| compound | space group | functional | remark | mixing energy relative to BaCu2O3 and PbCu2O3 in the Cmmm structure [meV per atom] |
|---|---|---|---|---|
| Cu4PbBaO6 | C2/m, No. 12 | r2SCAN meta-GGA | doubtful: the cell and its end members may not have kept one structure | 0.708 |